First-principles data

La2Co2B3C [P1]
functional: MACE-MPA-0 (machine-learned potential)
transverse speed of sound in a polycrystal: 2.954 km/s
elastic Debye temperature: 405.6 K